Relaxed structures from a DFT study of Mo on Si's site at the Si core of the basal 30° Shockley partial in SiC (P63mc)

They can include metastable forms and reference structures, such as a clean host or a free molecule. Learned potentials proposed many of the starting structures, and made any amorphous part.

The defect in the dipole's cell (C448MoSi447, net moment 2 μB), relaxed in r2SCAN:
896
Lattice="19.1785 -20.1684 -0.681 18.2296 20.1684 0.7312 0 0 12.3107" pbc="T T T"
Si 11.868 0.265 0.047
Si 17.144 0.311 0.033
Si 20.817 -2.199 0.135
C 15.394 -0.33 0.088
C 17.276 -17.959 0.189
Si 20.838 -17.333 0.193
C 20.889 -15.442 0.247
C 20.897 -5.353 0.243
Si 19.105 -4.729 0.23
C 19.052 -2.833 0.16
C 24.435 -2.799 0.188
Si 15.491 -2.219 0.194
Si 26.214 -2.143 0.205
C 15.554 -15.436 0.282
Si 19.115 -14.809 0.258
C 19.142 -12.913 0.289
C 24.502 -12.926 0.313
Si 15.585 -12.288 0.323
Si 20.926 -12.29 0.29
C 15.593 -10.403 0.324
C 20.933 -10.398 0.302
Si 17.37 -9.772 0.302
Si 22.714 -9.763 0.323
C 17.363 -7.879 0.285
C 22.706 -7.861 0.317
Si 15.583 -7.26 0.299
Si 20.919 -7.244 0.284
C 15.563 -5.375 0.272
Si 13.782 -4.755 0.312
Si 24.474 -4.697 0.28
C 13.742 -2.862 0.277
Si 10.25 -2.318 0.338
C 13.806 -12.903 0.363
C 10.256 -10.391 0.428
C 26.288 -10.404 0.384
Si 12.036 -9.774 0.375
C 12.033 -7.891 0.356
Si 10.253 -7.284 0.418
Si 26.285 -7.213 0.392
C 10.25 -5.412 0.422
C 26.281 -5.301 0.359
Si 28.071 -9.769 0.451
C 28.067 -7.857 0.477
Si 8.479 -4.784 0.496
Si 29.897 -4.704 0.543
C 8.487 -2.906 0.535
C 31.675 -5.354 0.596
C 29.945 -2.807 0.603
Si 4.999 -2.221 0.65
Si 8.667 0.248 0.592
C 3.221 -2.845 0.665
Si 31.767 -2.209 0.687
C 5.075 -0.327 0.748
C 31.907 -0.328 0.832
Si 3.327 0.312 0.776
Si 35.426 0.319 0.835
Si 30.173 0.311 0.901
C 3.427 2.203 0.872
Si 7.051 2.787 0.937
C 8.848 2.115 0.989
C 30.321 2.176 1
Si 33.747 2.843 0.956
C 7.09 4.685 0.995
Si 5.304 5.338 0.963
Si 7.112 7.86 1.04
Si 10.697 5.296 1.122
Si 32.018 5.374 1.065
C 10.689 7.211 1.124
Mo 28.398 2.841 1.162
C 28.483 4.907 1.164
Si 26.698 5.432 1.245
C 26.696 7.311 1.235
Si 12.472 7.852 1.206
Si 28.487 7.9 1.174
C 12.464 9.752 1.216
Si 24.926 10.401 1.229
C 24.928 12.282 1.224
Si 12.473 12.92 1.248
C 25.003 2.256 1.322
C 12.496 4.683 1.259
C 23.178 4.755 1.325
Si 16.075 5.349 1.329
Si 21.4 5.374 1.345
C 16.051 7.245 1.284
C 21.381 7.266 1.311
Si 17.826 7.876 1.305
Si 23.151 7.899 1.286
C 17.817 9.765 1.293
C 23.148 9.778 1.267
Si 14.249 10.388 1.262
Si 19.596 10.399 1.293
C 14.254 12.288 1.282
C 19.604 12.292 1.3
Si 17.828 12.914 1.308
Si 23.158 12.909 1.27
C 17.854 14.803 1.339
C 23.174 14.792 1.301
Si 16.083 15.435 1.338
Si 21.41 15.431 1.337
Si 25.069 0.354 1.443
C 14.339 2.189 1.424
C 19.702 2.216 1.431
Si 12.523 2.786 1.355
Si 17.914 2.837 1.429
Si 23.218 2.868 1.375
C 17.863 4.726 1.36
C 16.135 17.331 1.399
Si 17.925 17.962 1.416
C 23.341 -0.296 1.529
Si 19.805 0.321 1.537
C 18.007 19.858 1.493
C 18.058 -0.322 1.577
Si 14.451 0.298 1.602
C 19.935 -17.96 1.718
Si 18.171 -17.329 1.736
C 16.393 -2.846 1.733
C 21.729 -2.822 1.697
Si 18.149 -2.21 1.687
Si 23.5 -2.182 1.692
C 12.662 -0.351 1.695
C 18.218 -15.44 1.791
Si 16.448 -14.806 1.82
Si 21.794 -14.815 1.796
C 21.82 -12.916 1.827
Si 18.253 -12.29 1.833
Si 23.607 -12.294 1.85
C 18.261 -10.401 1.839
Si 20.039 -9.768 1.838
C 14.695 -7.879 1.847
C 20.031 -7.872 1.825
Si 18.248 -7.253 1.817
C 18.226 -5.364 1.781
C 23.582 -5.335 1.82
Si 16.441 -4.739 1.793
Si 21.782 -4.718 1.776
C 27.209 -2.729 1.819
Si 12.828 -2.234 1.808
C 16.473 -12.913 1.852
Si 12.925 -12.271 1.914
C 12.929 -10.394 1.906
C 23.61 -10.396 1.868
Si 14.704 -9.77 1.866
Si 25.394 -9.761 1.914
C 25.388 -7.849 1.92
Si 12.914 -7.265 1.883
Si 23.598 -7.231 1.861
C 12.895 -5.379 1.868
Si 11.114 -4.758 1.944
Si 27.192 -4.66 1.905
Si 9.364 -9.773 1.975
C 9.362 -7.897 1.962
Si 7.589 -7.275 2.023
Si 28.966 -7.227 2.034
C 7.598 -5.399 2.046
C 11.067 -2.831 1.951
C 28.977 -5.322 2.051
Si 5.838 -4.749 2.105
Si 7.665 -2.259 2.117
Si 29.053 -2.17 2.144
Si 32.584 -4.729 2.161
C 5.876 -2.856 2.163
C 32.637 -2.835 2.23
Si 2.349 -2.209 2.215
C 7.827 -0.367 2.195
Si 34.435 -2.205 2.265
C 2.422 -0.314 2.292
Si 0.67 0.318 2.314
Si 6.026 0.287 2.277
C 29.268 -0.302 2.444
C 34.528 -0.31 2.364
Si 32.771 0.324 2.397
Si 27.633 0.556 2.403
C 6.127 2.175 2.444
Si 4.346 2.82 2.429
C 32.862 2.215 2.498
C 4.396 4.713 2.486
Si 9.781 2.727 2.619
Si 31.107 2.861 2.561
C 9.791 4.645 2.625
C 31.128 4.75 2.61
Si 8.001 5.309 2.559
C 8.008 7.221 2.584
Si 29.372 5.426 2.696
C 29.381 7.307 2.712
Si 9.792 7.849 2.653
C 9.787 9.754 2.679
Si 11.569 10.391 2.745
C 25.818 4.792 2.807
Si 13.394 5.329 2.8
C 13.374 7.23 2.761
C 24.038 7.285 2.824
Si 15.153 7.865 2.811
Si 20.491 7.885 2.848
Si 25.813 7.91 2.78
C 15.144 9.758 2.807
C 20.485 9.771 2.831
C 25.813 9.782 2.761
Si 16.925 10.393 2.829
Si 22.261 10.403 2.811
C 11.57 12.298 2.772
C 16.933 12.29 2.842
C 22.267 12.291 2.812
Si 15.154 12.912 2.83
Si 20.495 12.915 2.839
C 11.606 2.135 2.897
C 22.351 2.231 2.935
C 27.518 2.298 2.92
Si 25.801 2.917 2.877
C 15.189 4.713 2.868
C 20.523 4.737 2.896
Si 18.742 5.361 2.892
Si 24.047 5.401 2.851
C 18.719 7.255 2.851
C 15.18 14.804 2.862
C 20.517 14.801 2.87
Si 18.75 15.435 2.887
C 18.797 17.329 2.945
C 26.041 -0.261 2.982
C 17.035 2.206 2.977
Si 15.237 2.824 2.951
Si 20.571 2.848 2.955
C 15.403 -0.334 3.133
C 20.697 -0.312 3.095
Si 17.148 0.31 3.09
Si 22.442 0.335 3.05
C 19.049 -2.834 3.241
Si 20.813 -2.199 3.215
C 17.278 -17.957 3.268
Si 20.839 -17.333 3.269
C 20.89 -15.442 3.324
Si 19.116 -14.809 3.334
C 15.563 -5.375 3.347
C 20.896 -5.354 3.322
Si 19.104 -4.729 3.309
C 13.743 -2.867 3.333
C 24.444 -2.792 3.264
Si 15.491 -2.222 3.259
Si 26.232 -2.128 3.28
Si 11.792 0.255 3.296
C 15.557 -15.434 3.36
C 13.809 -12.902 3.44
C 19.142 -12.913 3.366
C 24.5 -12.923 3.391
Si 15.587 -12.287 3.399
Si 20.926 -12.29 3.367
C 15.594 -10.403 3.399
C 20.933 -10.398 3.379
Si 17.37 -9.772 3.378
Si 22.714 -9.764 3.401
C 12.034 -7.89 3.434
C 17.363 -7.879 3.361
C 22.706 -7.863 3.396
Si 15.583 -7.26 3.376
Si 20.918 -7.245 3.362
C 26.282 -5.302 3.436
Si 13.783 -4.758 3.385
Si 24.478 -4.693 3.357
C 10.255 -10.384 3.507
C 26.288 -10.404 3.462
Si 12.037 -9.772 3.451
Si 28.071 -9.769 3.528
Si 10.253 -7.285 3.486
Si 26.285 -7.213 3.469
C 10.248 -5.415 3.492
C 28.067 -7.857 3.554
Si 8.476 -4.79 3.585
Si 29.895 -4.704 3.626
C 8.475 -2.916 3.646
Si 10.229 -2.316 3.598
C 31.673 -5.355 3.675
C 3.221 -2.844 3.737
C 29.937 -2.808 3.694
Si 5 -2.221 3.719
Si 31.75 -2.19 3.772
C 5.084 -0.326 3.791
Si 3.331 0.312 3.833
Si 8.594 0.263 3.841
C 31.859 -0.294 3.926
Si 35.428 0.32 3.913
C 3.43 2.202 3.947
Si 30.1 0.355 3.999
Si 7.037 2.803 4.022
Si 33.75 2.846 4.037
Si 5.3 5.343 4.042
C 8.812 2.139 4.085
C 30.205 2.244 4.104
C 7.082 4.695 4.075
Si 32.022 5.376 4.142
Si 7.111 7.86 4.118
C 10.218 -0.506 4.16
Si 10.699 5.297 4.197
C 10.69 7.211 4.2
Si 28.477 2.94 4.293
C 12.502 4.688 4.33
C 28.487 4.811 4.253
Si 26.711 5.418 4.324
C 26.709 7.298 4.311
Si 12.472 7.851 4.283
Si 28.488 7.913 4.253
C 12.465 9.752 4.294
C 23.148 9.778 4.345
Si 14.248 10.388 4.339
Si 24.925 10.403 4.307
C 24.929 12.284 4.301
Si 12.472 12.92 4.326
Si 23.158 12.91 4.346
C 24.957 2.258 4.424
Si 12.536 2.796 4.426
C 17.861 4.725 4.438
C 23.173 4.755 4.405
Si 16.073 5.348 4.407
Si 21.398 5.375 4.423
C 16.05 7.245 4.362
C 21.38 7.267 4.389
Si 17.826 7.876 4.383
Si 23.151 7.899 4.364
C 17.817 9.765 4.371
Si 19.596 10.399 4.371
C 14.253 12.289 4.359
C 19.603 12.292 4.378
Si 17.828 12.914 4.386
C 17.854 14.803 4.417
C 23.174 14.793 4.374
Si 16.083 15.436 4.416
Si 21.411 15.432 4.412
Si 25.103 0.368 4.503
C 14.355 2.191 4.495
C 19.699 2.215 4.509
Si 17.911 2.835 4.507
Si 23.199 2.867 4.464
C 16.136 17.331 4.477
Si 17.925 17.963 4.494
C 23.357 -0.292 4.59
Si 19.794 0.32 4.617
C 18.007 19.858 4.573
C 18.04 -0.32 4.657
Si 14.536 0.297 4.664
C 19.939 -17.96 4.796
Si 18.174 -17.33 4.814
C 16.382 -2.842 4.812
C 21.732 -2.821 4.772
Si 18.142 -2.209 4.766
Si 23.502 -2.176 4.764
C 12.847 -0.367 4.752
C 18.219 -15.439 4.869
Si 16.45 -14.804 4.899
Si 21.791 -14.811 4.874
C 16.473 -12.911 4.931
C 21.818 -12.913 4.905
Si 18.253 -12.289 4.911
Si 23.607 -12.294 4.928
C 18.26 -10.401 4.917
C 23.61 -10.396 4.947
Si 14.709 -9.775 4.944
Si 20.039 -9.768 4.916
C 14.706 -7.892 4.924
C 20.03 -7.871 4.903
Si 18.246 -7.252 4.894
Si 23.598 -7.231 4.938
C 12.928 -5.418 4.945
C 18.222 -5.364 4.859
C 23.582 -5.336 4.895
Si 16.436 -4.737 4.872
Si 21.783 -4.717 4.853
C 27.196 -2.731 4.898
Si 12.874 -2.261 4.882
Si 12.927 -12.271 4.989
C 12.93 -10.393 4.983
Si 25.394 -9.76 4.991
C 9.364 -7.888 5.041
C 25.388 -7.848 4.998
Si 12.931 -7.285 4.961
Si 11.154 -4.837 5.018
Si 27.188 -4.659 4.983
C 11.168 -3.008 5.021
Si 9.365 -9.767 5.054
Si 7.588 -7.276 5.102
Si 28.965 -7.227 5.112
C 7.59 -5.404 5.126
C 28.973 -5.323 5.13
Si 5.829 -4.755 5.184
Si 32.584 -4.725 5.236
C 5.844 -2.869 5.243
Si 7.602 -2.251 5.199
Si 29.023 -2.148 5.221
C 32.638 -2.829 5.301
Si 2.356 -2.209 5.293
Si 34.436 -2.202 5.341
C 7.615 -0.357 5.295
C 2.441 -0.313 5.369
C 34.529 -0.307 5.436
Si 0.679 0.317 5.391
Si 5.93 0.303 5.368
C 29.16 -0.259 5.511
Si 32.776 0.331 5.465
C 6.102 2.189 5.524
Si 4.335 2.832 5.508
C 32.854 2.221 5.568
Si 31.104 2.867 5.635
C 4.389 4.721 5.564
Si 8.003 5.31 5.636
Si 9.8 2.74 5.687
C 9.796 4.653 5.702
C 31.13 4.755 5.688
C 8.008 7.222 5.662
Si 9.793 7.848 5.73
C 27.585 2.378 5.819
Si 29.376 5.432 5.766
C 13.373 7.228 5.839
C 29.38 7.305 5.78
C 9.787 9.754 5.757
C 25.815 9.782 5.837
Si 11.569 10.391 5.823
C 11.569 12.298 5.85
C 10.245 -0.515 5.9
Si 25.829 2.93 5.915
C 15.187 4.712 5.949
C 25.819 4.8 5.882
Si 13.391 5.325 5.881
Si 24.047 5.402 5.926
C 18.719 7.255 5.929
C 24.04 7.286 5.901
Si 15.152 7.865 5.889
Si 20.491 7.886 5.926
Si 25.817 7.907 5.855
C 15.143 9.758 5.885
C 20.485 9.771 5.909
Si 16.925 10.393 5.907
Si 22.261 10.404 5.888
C 16.932 12.29 5.92
C 22.268 12.293 5.889
Si 15.153 12.914 5.908
Si 20.496 12.916 5.917
C 15.18 14.805 5.939
C 20.519 14.803 5.947
C 25.945 -0.283 6.048
C 11.637 2.154 5.956
C 22.341 2.229 6.018
Si 15.233 2.823 6.032
Si 20.566 2.847 6.036
C 20.522 4.736 5.974
Si 18.742 5.361 5.969
Si 18.751 15.436 5.965
C 18.8 17.33 6.022
Si 22.452 0.335 6.119
Si 27.588 0.555 6.147
C 17.031 2.206 6.059
C 15.394 -0.33 6.244
C 20.704 -0.313 6.169
Si 11.869 0.265 6.203
Si 17.144 0.311 6.189
C 17.275 -17.957 6.343
Si 20.839 -17.332 6.348
C 19.05 -2.834 6.316
C 24.431 -2.8 6.342
Si 15.491 -2.219 6.35
Si 20.815 -2.2 6.291
C 15.557 -15.433 6.437
C 20.89 -15.442 6.402
Si 19.116 -14.808 6.413
C 19.143 -12.913 6.444
Si 20.927 -12.289 6.446
C 17.363 -7.878 6.44
Si 20.919 -7.244 6.44
C 15.563 -5.375 6.428
C 20.897 -5.353 6.399
Si 19.105 -4.729 6.386
Si 24.473 -4.696 6.435
C 13.742 -2.862 6.432
Si 26.207 -2.136 6.353
C 13.808 -12.901 6.518
C 24.502 -12.926 6.469
Si 15.587 -12.287 6.478
C 15.594 -10.402 6.48
C 20.933 -10.398 6.458
C 26.288 -10.404 6.54
Si 12.037 -9.772 6.531
Si 17.37 -9.771 6.457
Si 22.714 -9.762 6.479
C 12.033 -7.89 6.512
C 22.706 -7.861 6.473
Si 15.583 -7.26 6.454
Si 26.285 -7.212 6.548
C 26.281 -5.299 6.515
Si 13.782 -4.755 6.468
Si 10.25 -2.318 6.493
C 10.257 -10.386 6.583
Si 28.071 -9.769 6.606
C 28.066 -7.856 6.632
Si 10.253 -7.284 6.573
C 10.25 -5.412 6.577
Si 8.479 -4.784 6.651
Si 29.896 -4.699 6.698
C 8.487 -2.905 6.691
Si 8.667 0.248 6.747
C 31.673 -5.351 6.751
C 3.221 -2.845 6.82
C 29.94 -2.801 6.757
Si 4.999 -2.221 6.805
Si 31.755 -2.191 6.842
C 5.075 -0.327 6.903
Si 3.327 0.313 6.931
C 31.882 -0.296 6.987
Si 35.424 0.321 6.989
C 3.428 2.203 7.027
Si 30.145 0.348 7.061
C 8.848 2.115 7.144
Si 7.051 2.788 7.093
Si 33.746 2.846 7.111
Si 5.304 5.338 7.119
C 30.207 2.247 7.173
C 7.09 4.685 7.151
Si 32.022 5.378 7.221
Si 7.112 7.86 7.195
Si 28.486 2.984 7.3
C 28.495 4.838 7.319
Si 10.697 5.296 7.278
C 10.689 7.211 7.279
Si 28.489 7.91 7.328
C 12.496 4.683 7.414
Si 26.711 5.424 7.398
C 16.05 7.246 7.44
C 26.708 7.301 7.389
Si 12.472 7.852 7.361
Si 23.152 7.898 7.441
C 12.464 9.753 7.371
C 17.817 9.765 7.448
C 23.148 9.778 7.422
Si 14.248 10.389 7.417
Si 19.596 10.4 7.448
Si 24.926 10.401 7.384
C 14.253 12.29 7.437
C 24.928 12.282 7.379
Si 12.472 12.922 7.403
Si 23.158 12.909 7.426
C 24.987 2.253 7.478
Si 12.523 2.786 7.51
Si 23.213 2.865 7.532
C 17.861 4.726 7.516
C 23.178 4.753 7.481
Si 16.074 5.35 7.484
Si 21.4 5.374 7.5
C 21.382 7.265 7.466
Si 17.826 7.876 7.461
C 19.603 12.293 7.455
Si 17.828 12.915 7.463
C 17.853 14.804 7.494
C 23.174 14.792 7.456
Si 16.082 15.437 7.493
Si 21.411 15.431 7.492
Si 25.071 0.354 7.598
C 14.339 2.189 7.579
C 19.695 2.215 7.587
Si 17.911 2.837 7.585
C 16.134 17.333 7.553
Si 17.924 17.963 7.571
C 18.006 19.859 7.648
C 18.058 -0.322 7.733
C 23.341 -0.297 7.686
Si 19.804 0.32 7.694
Si 18.149 -2.211 7.843
Si 23.5 -2.182 7.847
Si 14.451 0.298 7.757
C 19.937 -17.959 7.872
Si 18.174 -17.329 7.889
C 18.219 -15.439 7.946
C 18.226 -5.364 7.937
Si 16.441 -4.739 7.949
Si 21.782 -4.718 7.932
C 16.393 -2.846 7.889
C 21.729 -2.823 7.853
C 12.662 -0.352 7.851
Si 16.45 -14.804 7.976
Si 21.794 -14.815 7.951
C 16.474 -12.912 8.008
C 21.82 -12.916 7.983
Si 18.254 -12.289 7.988
Si 23.607 -12.293 8.005
C 18.261 -10.401 7.994
C 23.61 -10.396 8.024
Si 14.704 -9.77 8.022
Si 20.04 -9.767 7.993
C 14.695 -7.879 8.002
C 20.031 -7.871 7.98
Si 12.914 -7.265 8.039
Si 18.248 -7.253 7.972
Si 23.598 -7.23 8.017
C 12.895 -5.378 8.023
C 23.582 -5.334 7.976
C 27.207 -2.719 7.973
Si 12.828 -2.234 7.964
Si 12.927 -12.271 8.068
C 12.929 -10.394 8.061
Si 9.364 -9.771 8.131
Si 25.394 -9.76 8.069
C 9.362 -7.896 8.117
C 25.388 -7.848 8.076
Si 11.114 -4.757 8.1
Si 27.191 -4.654 8.06
C 11.067 -2.831 8.107
Si 7.589 -7.274 8.178
Si 28.966 -7.225 8.189
C 7.598 -5.399 8.201
C 28.976 -5.318 8.205
Si 5.838 -4.749 8.261
Si 32.582 -4.724 8.313
C 5.877 -2.856 8.319
Si 7.666 -2.259 8.273
Si 29.054 -2.158 8.297
C 32.634 -2.826 8.38
Si 2.349 -2.209 8.37
Si 34.434 -2.202 8.419
C 7.827 -0.367 8.351
C 2.422 -0.314 8.447
Si 6.027 0.287 8.432
C 34.526 -0.307 8.517
Si 0.671 0.319 8.469
Si 27.638 0.551 8.501
C 29.279 -0.291 8.607
Si 32.768 0.329 8.552
C 6.127 2.175 8.599
C 32.854 2.22 8.644
Si 4.346 2.82 8.584
C 4.396 4.713 8.642
Si 31.104 2.864 8.71
Si 8.001 5.309 8.714
C 8.008 7.222 8.74
C 27.618 2.375 8.828
Si 9.781 2.727 8.775
C 9.791 4.645 8.781
C 31.13 4.754 8.765
Si 29.376 5.43 8.846
Si 9.792 7.849 8.808
C 9.787 9.755 8.835
C 13.374 7.23 8.916
C 29.38 7.304 8.858
Si 25.817 7.906 8.934
C 25.814 9.779 8.915
Si 11.569 10.391 8.901
C 11.569 12.299 8.927
Si 25.847 2.92 8.978
C 15.189 4.713 9.024
C 25.826 4.793 8.956
Si 13.394 5.329 8.955
Si 18.741 5.361 9.047
Si 24.051 5.398 9.002
C 18.718 7.255 9.006
C 24.042 7.283 8.978
Si 15.153 7.865 8.966
Si 20.491 7.885 9.002
C 15.143 9.758 8.962
C 20.485 9.771 8.986
Si 16.925 10.394 8.985
Si 22.261 10.404 8.966
C 16.932 12.291 8.998
C 22.267 12.291 8.967
Si 15.153 12.914 8.985
Si 20.495 12.915 8.995
C 15.179 14.806 9.016
C 20.517 14.801 9.025
Si 18.75 15.435 9.042
C 11.606 2.135 9.052
C 17.034 2.206 9.133
C 22.34 2.229 9.085
Si 15.236 2.824 9.107
Si 20.566 2.848 9.109
C 20.522 4.736 9.051
C 18.797 17.329 9.099
C 26.058 -0.243 9.154
Si 17.148 0.31 9.246
Si 22.446 0.336 9.207
C 15.403 -0.335 9.288
C 20.7 -0.312 9.253
C 17.281 -17.958 9.417
Si 20.839 -17.333 9.424
C 19.05 -2.834 9.396
C 24.449 -2.787 9.419
Si 15.491 -2.222 9.415
Si 20.814 -2.199 9.371
Si 26.238 -2.117 9.438
C 15.558 -15.434 9.513
C 20.89 -15.442 9.48
Si 19.116 -14.809 9.49
C 19.142 -12.913 9.522
C 24.5 -12.923 9.546
Si 20.926 -12.29 9.523
C 20.933 -10.398 9.535
Si 17.37 -9.772 9.534
C 17.363 -7.879 9.516
Si 15.583 -7.26 9.532
Si 20.918 -7.244 9.518
C 15.563 -5.375 9.502
C 20.896 -5.353 9.478
Si 13.783 -4.758 9.54
Si 19.104 -4.729 9.465
Si 24.48 -4.69 9.512
C 13.743 -2.867 9.489
Si 11.791 0.255 9.451
C 13.809 -12.902 9.595
Si 15.587 -12.287 9.555
C 15.594 -10.403 9.554
C 26.288 -10.404 9.617
Si 12.037 -9.772 9.607
Si 22.714 -9.763 9.557
C 12.034 -7.891 9.589
C 22.706 -7.862 9.551
Si 10.253 -7.286 9.641
Si 26.286 -7.212 9.624
C 10.248 -5.415 9.648
C 26.283 -5.299 9.59
C 10.256 -10.385 9.66
Si 28.071 -9.769 9.683
C 28.067 -7.856 9.709
Si 8.476 -4.79 9.74
C 31.673 -5.354 9.828
Si 29.895 -4.702 9.779
C 8.474 -2.916 9.802
C 29.939 -2.806 9.845
Si 10.229 -2.316 9.753
C 3.221 -2.844 9.892
Si 5 -2.221 9.874
Si 31.753 -2.19 9.927
C 5.084 -0.326 9.947
Si 3.331 0.312 9.988
Si 8.594 0.263 9.996
C 31.868 -0.296 10.084
Si 35.43 0.32 10.066
C 3.43 2.202 10.102
Si 30.113 0.352 10.154
C 8.812 2.139 10.241
C 30.214 2.241 10.248
Si 7.037 2.803 10.178
Si 33.754 2.845 10.184
C 7.082 4.695 10.23
Si 5.3 5.343 10.197
C 10.218 -0.506 10.316
Si 28.488 2.943 10.325
Si 32.023 5.376 10.299
Si 7.111 7.86 10.273
C 28.491 4.812 10.392
Si 10.699 5.297 10.352
C 10.69 7.211 10.355
Si 12.472 7.852 10.439
Si 28.489 7.912 10.406
C 12.465 9.752 10.449
C 24.964 2.261 10.53
C 12.502 4.688 10.486
Si 26.714 5.418 10.474
C 16.05 7.245 10.517
C 21.381 7.267 10.543
C 26.71 7.298 10.467
Si 17.826 7.876 10.538
Si 23.151 7.899 10.517
C 17.817 9.765 10.526
C 23.148 9.778 10.499
Si 14.248 10.389 10.495
Si 19.596 10.399 10.526
Si 24.925 10.403 10.46
C 14.253 12.289 10.514
C 19.603 12.292 10.533
C 24.929 12.284 10.455
Si 12.473 12.921 10.48
Si 17.828 12.914 10.541
Si 23.158 12.91 10.501
C 23.174 14.793 10.529
Si 12.536 2.796 10.581
Si 23.202 2.869 10.598
C 17.861 4.725 10.594
C 23.174 4.756 10.556
Si 16.073 5.348 10.562
Si 21.399 5.376 10.576
C 17.854 14.803 10.572
Si 16.083 15.436 10.57
Si 21.411 15.432 10.567
C 16.136 17.331 10.63
Si 17.925 17.963 10.648
Si 25.119 0.374 10.663
C 14.355 2.191 10.651
C 19.699 2.215 10.666
Si 17.911 2.835 10.663
C 18.009 19.858 10.727
C 18.04 -0.32 10.813
C 23.369 -0.29 10.751
Si 14.536 0.297 10.819
Si 19.795 0.32 10.773
C 21.735 -2.82 10.928
Si 18.142 -2.209 10.921
Si 23.507 -2.175 10.92
C 12.847 -0.367 10.907
C 19.938 -17.961 10.951
Si 18.173 -17.331 10.969
C 18.219 -15.44 11.024
Si 21.791 -14.811 11.03
Si 18.246 -7.252 11.05
C 18.222 -5.364 11.015
Si 16.436 -4.737 11.027
Si 21.784 -4.716 11.008
C 16.383 -2.842 10.968
Si 12.874 -2.261 11.037
Si 16.449 -14.806 11.054
C 16.472 -12.912 11.086
C 21.818 -12.913 11.061
Si 12.926 -12.271 11.144
Si 18.253 -12.29 11.066
Si 23.606 -12.294 11.084
C 12.93 -10.393 11.139
C 18.26 -10.401 11.072
C 23.61 -10.396 11.102
Si 14.708 -9.775 11.099
Si 20.039 -9.768 11.071
Si 25.394 -9.76 11.146
C 14.706 -7.892 11.08
C 20.03 -7.871 11.058
Si 12.93 -7.285 11.117
Si 23.598 -7.23 11.093
C 12.928 -5.418 11.1
C 23.583 -5.334 11.05
Si 27.19 -4.66 11.138
C 27.2 -2.732 11.055
Si 9.365 -9.769 11.209
C 9.365 -7.889 11.196
C 25.389 -7.848 11.153
Si 11.154 -4.837 11.174
C 11.168 -3.008 11.176
Si 7.588 -7.277 11.257
Si 28.966 -7.227 11.267
C 7.59 -5.404 11.281
C 28.974 -5.323 11.284
Si 5.829 -4.755 11.339
Si 32.586 -4.73 11.389
C 5.844 -2.869 11.398
Si 7.602 -2.251 11.354
Si 2.356 -2.209 11.448
Si 29.029 -2.156 11.375
C 32.643 -2.837 11.453
Si 34.439 -2.205 11.495
C 7.615 -0.357 11.451
C 2.441 -0.314 11.524
Si 0.678 0.317 11.546
Si 5.93 0.303 11.523
C 34.538 -0.311 11.591
Si 32.786 0.324 11.622
C 29.18 -0.275 11.668
C 6.102 2.189 11.68
C 32.873 2.215 11.713
C 27.51 2.316 11.742
Si 4.335 2.832 11.664
C 4.389 4.721 11.72
Si 9.799 2.74 11.842
Si 31.124 2.86 11.774
C 31.131 4.75 11.842
Si 8.002 5.31 11.791
C 8.008 7.222 11.817
C 9.796 4.653 11.858
Si 29.375 5.424 11.918
C 29.382 7.306 11.927
Si 9.793 7.848 11.886
C 9.787 9.754 11.912
Si 25.801 2.936 12.031
C 25.816 4.802 12.032
Si 13.392 5.325 12.036
C 13.373 7.228 11.995
Si 15.152 7.864 12.044
Si 25.814 7.91 12.01
C 15.143 9.757 12.04
C 25.814 9.784 11.991
Si 11.569 10.391 11.978
Si 22.262 10.404 12.043
C 11.57 12.298 12.005
C 22.269 12.293 12.044
C 10.244 -0.515 12.055
C 11.637 2.154 12.112
C 15.187 4.712 12.105
C 20.525 4.736 12.128
Si 18.743 5.361 12.124
Si 24.044 5.405 12.078
C 18.719 7.255 12.084
C 24.038 7.287 12.054
Si 20.492 7.885 12.08
C 20.485 9.771 12.063
Si 16.925 10.393 12.062
C 16.933 12.289 12.075
Si 15.154 12.912 12.063
Si 20.496 12.915 12.072
C 15.181 14.803 12.094
C 20.519 14.802 12.103
Si 18.751 15.436 12.12
C 25.968 -0.284 12.229
Si 27.611 0.565 12.242
C 17.032 2.206 12.215
C 22.355 2.231 12.167
Si 15.233 2.823 12.187
Si 20.573 2.848 12.188
C 18.8 17.33 12.177
C 20.706 -0.311 12.323
Si 22.455 0.336 12.273
